DFT results

r2SCAN + transition-state theory run on interstitial molecular H2 in amorphous indium gallium oxide (In:Ga = 1:2), mean over sites beside voids (remark: a learned potential made the glass; not checked against measurements) finished: log10 of the lowest-barrier hop's rate per second (charge 0, from H2 to one H on metal and a hydroxyl, at 100 °C) = 3.9, log10 of the lowest-barrier hop's rate per second (charge 0, from H2 to one H on metal and a hydroxyl, at 250 °C) = 6.3, log10 of the lowest-barrier hop's rate per second (charge 0, from H2 to one H on metal and a hydroxyl, at 400 °C) = 7.6
transition-state theory on HSE06-D3(BJ)//r2SCAN+rVV10 run on amorphous SiO2 with 4.1 OH/nm², reaction [C4H12NSi]* + Ru(PhEt)(Et-chd) → [C4H12NSi]Ru(PhEt)* + Et-chd (Ru(PhEt)(Et-chd) = (1-ethyl-1,4-cyclohexadiene)(ethylbenzene)ruthenium) at a full inhibitor layer of bis(dimethylamino)dimethylsilane (bound by SiMe2(NMe2)2 + H* → SiC4H12N* + C2H7N; 2.1 per nm²), 1.45 nm² cell, gas at 10 Pa (remark: not checked against measurements; a spectator ligand has slipped on or left its metal; from a constrained structure, not a true saddle; one patch of a glass that a learned potential made; the slab has a lower form; the true top may be higher; with estimated vibrations) finished: log10 of the rate constant of the reaction from the adsorbed state in s⁻¹ (250 °C) = -22.3
LC-ωPBE-D3(BJ)/SMD//B3LYP-D4 run on the aqueous reaction H2O2 + SiH(SiH3)2(OSiH3) → H2O + Si(OH)(SiH3)2(OSiH3), undissociated molecules at 1 mol/L in pure water, no explicit solvent (remark: checked against only a few measurements) finished: Gibbs energy of reaction at 25 °C = -431.0 kJ/mol
r2SCAN meta-GGA run on amorphous InGaZnO4 (a-InGaZnO4), O atom (neighbours Ga at 1.82 Å (which has 4 O), Zn at 1.95 Å (4 O), Zn at 1.97 Å (4 O); 5.86 Å from the defect) at an O vacancy (charge +1; the missing O was bonded to 2 Ga and 1 Zn; nearest metals Ga at 1.1 Å, Zn at 2.1 Å, Ga at 2.8 Å, Ga at 3.0 Å and Ga at 3.2 Å) (remark: not checked against measurements; a learned potential made the glass; this form is never the stable one in HSE06) finished: isotropic ¹⁷O hyperfine coupling = -52.8 MHz, principal ¹⁷O hyperfine value (smallest in size) = -44.3 MHz, principal ¹⁷O hyperfine value (middle in size) = -44.4 MHz, principal ¹⁷O hyperfine value (largest in size) = -69.9 MHz
PBEsol ΔSCF on HSE06 geometries run on Si4O5N2/Si(001), Si atom (bonded to 2 O at 1.65 to 1.68 Å and 2 Si at 2.42 to 2.61 Å; 2.5 Å from the defect's centre; 0.1 Å into the Si from the interface) at a Si vacancy (charge -1; spin moment 1 μB; 1.8 Å into the Si from the interface) in a stack (remark: atoms' shifts narrowly missed their lab check; one small model of the interface; the frozen core made Si's shifts 12% too large in test molecules) finished: initial-state part of the Si 2p shift (relative to the mean line inside the Si without the defect) = 1.32 eV, final-state (screening) part of the Si 2p shift (relative to the mean line inside the Si without the defect) = 0.61 eV
rev-vdW-DF2 run on adsorbed Ru atom on O-covered Ru(0001) (O coverage 11.8 nm⁻²), 1.02 nm² cell finished: shortest bond from adsorbate Ru to surface Ru = 2.43 Å
HSE06 ΔSCF on r2SCAN+rVV10 geometries run on bare Si(100), with buckled dimers (p(2×2)), F atom (bonded to Si; one of 2 alike) of intact adsorbed SiF2, coverage 0.85 per nm² (remark: its lab check passed, but had no case like this) finished: core-level F 1s binding energy (from the vacuum level of the adsorbate-free surface, calibrated to one measured line) = 690.90 eV
r2SCAN+rVV10 run on polar o-phase (Pca21) Hf0.5Zr0.5O2 (010) film with 5 layers of metal ions and vacuum on both sides, polar axis c, Hf and Zr in alternate planes, bare (remark: not checked against measurements; the k-mesh can miss a band edge) finished: electron affinity (from the bulk band edge, face with the higher vacuum level) = 3.48 eV, electron affinity (from the bulk band edge, face with the lower vacuum level) = 3.17 eV
HSE06 on r2SCAN geometries run on amorphous indium gallium zinc oxide with an atomic ratio of In:Ga:Zn = 1:1:4, Zn atom (bonded to 4 O; 3.97 Å from the defect) at an O vacancy holding two H (charge 0; as two H on metals; the missing O was bonded to 4 Zn; nearest metals Zn at 1.9 Å, Zn at 2.0 Å, Zn at 2.1 Å, Zn at 2.1 Å and Zn at 3.7 Å) (remark: such values missed their lab check; a learned potential made the glass; includes a lasting rearrangement of the glass) finished: quadrupole coupling C_Q of ⁶⁷Zn = 25.8 MHz
r2SCAN+rVV10 run on EtI adsorbed on bare TiN(100), coverage 0.86 per nm², intact finished: net Bader charge on the adsorbate = -0.03 e, work function change on adsorption = -0.28 eV
a collision-limit estimate on r2SCAN-D4//PBE0-D3(BJ) run on gas-phase reaction Si(vinyl)F3 → SiF3 + vinyl (remark: not checked against measurements) finished: log10 of an upper bound on the high-pressure rate constant in s⁻¹ (200 °C) = -27.1, log10 of an upper bound on the high-pressure rate constant in s⁻¹ (300 °C) = -19.0, log10 of an upper bound on the high-pressure rate constant in s⁻¹ (400 °C) = -13.4
vdW-DF2 run on ZrCl4 on an otherwise clean Ti(0001) surface, coverage 0.84 per nm², reacted: split into ZrCl2 (on Ti) and 2 × Cl (on Ti), 2 Zr-Cl bonds opened (remark: the same calculation in r2SCAN+rVV10 missed its lab check; other products may be lower) finished: reactive adsorption energy from the gas (negative if exothermic) = -4.19 eV
PBE0-D3(BJ) run on gaseous Ge(GeH3)Cl3 finished: dipole moment = 3.13 D, HOMO energy = -8.60 eV, calculated HOMO-LUMO gap = 6.77 eV, zero-point energy = 73.0 kJ/mol, standard entropy at 298 K = 399 J/(mol K), harmonic wavenumber of the strongest infrared band = 766 cm-1
r2SCAN+rVV10 run on 4-layer stack of BN in Ab Ca Ac Ca stacking, sites lettered from the bottom, anions in capitals (remark: not checked against measurements) finished: mean electrostatic potential at layer 2's atoms minus layer 1's (from the bottom) = -91.2 mV, electron transfer upward from layer 1 to layer 2 = 2.96 ×10¹² cm⁻², mean electrostatic potential at layer 3's atoms minus layer 2's (from the bottom) = -0.8 mV, electron transfer upward from layer 2 to layer 3 = -0.02 ×10¹² cm⁻², mean electrostatic potential at layer 4's atoms minus layer 3's (from the bottom) = -25.8 mV, electron transfer upward from layer 3 to layer 4 = 0.17 ×10¹² cm⁻²
HSE06 hybrid DFT run on monoclinic HfO2, substitutional cobalt on the hafnium site (CoHf), charge -1, spin 2, about C1 symmetry, nucleus: O with 3 Hf at 2.10 to 2.19 Å and 1 Co at 2.31 Å, 2.31 Å from the atom with the most spin finished: isotropic ¹⁷O hyperfine coupling a = -7.67 MHz, axial ¹⁷O hyperfine coupling b (A∥ = a + 2b) = -2.45 MHz, quadrupole coupling eQVzz/h of ¹⁷O = -1.23 MHz, field-gradient asymmetry η = 0.31, net spin on the atom (in its Voronoi cell) = 0.045 electrons, net s spin on the atom (in its PAW sphere) = 0.004 electrons
DFT-LDA run on wurtzite AlN with Si on 6.25% of the cation sites and compensating vacancies on 2.08% of the cation sites, stress-free, one quasi-random Al44Si3N48 cell, single domain (remark: not checked against measurements) finished: piezoelectric constant e33 = 1.66 C/m², piezoelectric constant e31 = -0.65 C/m², piezoelectric constant e15 = -0.37 C/m², piezoelectric constant e31,f of a clamped film = -1.15 C/m²
r2SCAN-D4/SMD//B3LYP-D4 run on Si–O bond cleavage in SiF3-OSi(CH3)3 (silylated oxide or low-k film cluster model) by HF2⁻ in aqueous solution, 3 further explicit waters, etchant at 1 mol/L, associative path (remark: this method missed its lab check) finished: Gibbs energy of the reactant complex relative to the separated reactants (25 °C) = 26.4 kJ/mol, Gibbs energy of the first intermediate relative to the separated reactants (adduct, 25 °C) = -11.5 kJ/mol, Gibbs energy of the second transition state relative to the separated reactants (Si-F forms and 4 H transfers, 25 °C) = 12.8 kJ/mol, Gibbs energy of the second intermediate relative to the separated reactants (adduct, 25 °C) = -31.7 kJ/mol, Gibbs energy of the third transition state relative to the separated reactants (Si-O breaks, 25 °C) = -7.3 kJ/mol, Gibbs energy of the product complex relative to the separated reactants (25 °C) = -30.3 kJ/mol
HSE06-D3(BJ)//r2SCAN+rVV10 run on amorphous Ta2O5 with 4.7 OH/nm², reaction Hf(NMe2)4 → HfC8H24N4(H2)* (in which the surface's O-H bond parts, with what it took from the surface in brackets; Hf(NMe2)4 = tetrakis(dimethylamido)hafnium) at a full inhibitor layer of trimethoxy(propyl)silane (bound by Si(nPr)(OMe)3 + H* → SiC5H13O2* + CH4O; 1.6 per nm²), 1.27 nm² cell (remark: not checked against measurements; one patch of a glass that a learned potential made; the slab has a lower form; the top may be a constrained point on the way into the layer) finished: transition-state energy (relative to the separated reactants) = -0.02 eV
r2SCAN meta-GGA run on amorphous In-Zn mixed oxide with a molar In-to-Zn ratio of 1:5, In atom (with a share of the trapped electrons; neighbours O at 2.09, 2.19 and 2.22 Å; nearest metal Zn at 2.75 Å; 2.31 Å from the defect) at interstitial H (charge -1; as a hydroxyl; nearest metals In at 2.3 Å, Zn at 2.4 Å, Zn at 2.5 Å, Zn at 2.5 Å and Zn at 2.6 Å) (remark: a learned potential made the glass; metals trap two of the electrons, and in HSE06 such forms are almost never as stable as charge +1) finished: gain of s electrons in the atom's sphere (relative to the same atom without the defect) = 0.15
PBE0-D3(BJ)//ωB97X-D3(BJ) run on gas-phase abstraction Cu(acac)2 + CH3 → Cu(CH3C(O)CHC(CH2)O)(acac) + CH4, acac: acetylacetonate (remark: the same calculation in ωB97M-V missed its lab check on transition metals' reaction enthalpies) finished: reaction enthalpy at 298 K = -46.0 kJ/mol
r2SCAN on r2SCAN+rVV10 geometries run on Ir(111), with a quarter layer of O in fcc hollows (2×2), C atom (bonded to 3 H and N; C-N 1.36 Å; one of 2 alike) of intact adsorbed HfCp(NMe2)3, coverage 0.98 per nm² finished: Bader charge of C (ground state) = 0.50 e, Bader charge of C (with the core hole, counting its charge) = -0.67 e, adsorbate's gain of Bader electrons with the core hole (which overstates the charge transfer) = 0.72, range of the initial-state C 1s shifts over the like atoms (highest less lowest) = 0.09 eV
PBEsol on r2SCAN geometries run on niobium nitride NbN [P-6m2, hexagonal], ruthenium diffusing by the vacancy mechanism, on Nb's site, paired with a vacancy of Nb (remark: not checked against measurements) finished: solute-vacancy binding energy (positive if they attract) = 1.05 eV
HSE06 on r2SCAN geometries run on amorphous In-Zn mixed oxide with a molar In-to-Zn ratio of 1:1, O atom (bonded to 1 In and 3 Zn; 2.80 Å from the defect) at interstitial H (charge -1; as a hydroxyl; nearest metals Zn at 2.3 Å, In at 2.5 Å, In at 2.6 Å, In at 2.8 Å and In at 2.8 Å) (remark: such values missed their lab check; a learned potential made the glass; metals trap two of the electrons, and in HSE06 such forms are almost never as stable as charge +1; includes a lasting rearrangement of the glass) finished: quadrupole coupling C_Q of ¹⁷O = 2.20 MHz
LAK on r2SCAN geometries run on amorphous indium gallium zinc oxide with an atomic ratio of In:Ga:Zn = 4:2:3, O atom (bonded to 2 In and 1 Zn; to 2 In and 2 Zn without the defect; 2.23 Å from the defect) at interstitial H (charge -1; as a hydroxyl; nearest metals Zn at 2.3 Å, Zn at 2.3 Å, Zn at 2.5 Å, In at 2.7 Å and In at 3.1 Å) (remark: such values missed their lab check; a learned potential made the glass; it may ionize in a larger cell; metals trap two of the electrons, and in HSE06 such forms are almost never as stable as charge +1) finished: quadrupole coupling C_Q of ¹⁷O = 4.19 MHz
LAK ΔSCF on r2SCAN geometries run on amorphous In-Ga-Zn oxide (In:Ga:Zn = 2:1:1), O atom (of a hydroxyl; neighbours Ga at 2.02 Å (which has 3 O), In at 2.19 Å (5 O), In at 2.29 Å (7 O); H at 1.043 Å; 1.04 Å from the defect) at interstitial H (charge -1; as a hydroxyl; nearest metals Ga at 2.4 Å, In at 2.7 Å, In at 2.7 Å, In at 2.8 Å and In at 2.8 Å) (remark: a learned potential made the glass; metals trap two of the electrons, and in HSE06 such forms are almost never as stable as charge +1; without the cell's charged background, about 0.2 eV higher per unit of positive charge) finished: core-level O 1s binding-energy shift (relative to its element's mean in the defect-free film) = 0.67 eV
B2GP-PLYP-D3(BJ)//ωB97X-D3(BJ) run on the gas-phase dissociative ionization e⁻ + CoFCl2 → CoFCl + Cl⁺ + 2 e⁻ (remark: not checked against measurements) finished: thermochemical threshold energy at 0 K = 14.62 eV
transition-state theory on ωB97M-V//r2SCAN+rVV10 run on AlN(0001) with a mixed 3:1 NH2:NH3 termination, one group on every top Al atom, reaction N-H* + Mo(NtBu)2(NMe2)2 → N-Mo(NtBu)2(NMe2)* + HNMe2 (Mo(NtBu)2(NMe2)2 = bis(tert-butylimido)bis(dimethylamido)molybdenum), 1.00 nm² cell, gas at 10 Pa (remark: r2SCAN+rVV10 missed its lab check on sticking probabilities; a lower path may exist; the polar slab has an unscreened field) finished: log10 of the reverse rate constant in s⁻¹ (250 °C) = 12.9, log10 of the reaction probability per collision (250 °C) = -12.0
rev-vdW-DF2 run on one Pt atom on a substrate-free 1H-TaS2 single layer with an isolated S vacancy in the upper atomic plane of S, where it lands from below (remark: the same calculation in r2SCAN+rVV10 missed its lab check) finished: height above the sheet's mid-plane = -1.62 Å
optB88-vdW//rev-vdW-DF2 run on the reaction MoO2I2* + H* → MoO2I* + HI* on Mo(110) (remark: the same calculation in rev-vdW-DF2 missed its lab check; no saddle, and the path may rise further) finished: energy of the proposed path's top above the separately adsorbed reactants = 2.26 eV
r2SCAN+rVV10 run on Al(iBu)3 adsorbed on bare Cu(111), coverage 0.67 per nm², intact (remark: this method missed its lab check) finished: adsorption energy (negative if bound) = -1.84 eV
r2SCAN+rVV10 run on rutile TiO2/ZrO2 (001) superlattice, 2 and 1 cation planes in turn, stress-free, space group C2/c, the ideal rutile cell's axes a ≤ b (remark: not checked against measurements; the rutile cell can't hold a distortion that may lower it; its symmetry isn't settled) finished: lattice constant a = 4.675 Å, lattice constant b = 4.675 Å, lattice constant c = 3.055 Å, volume per formula unit = 33.39 Å³, largest deviation of a cell angle from 90° = 0.1 degrees
RPBE//rev-vdW-DF2 run on MoO2I* → MoO2* + I* on the Si-terminated tetragonal MoSi2(112) surface (remark: the surface itself rearranges) finished: activation barrier from the adsorbed reactant = 0.03 eV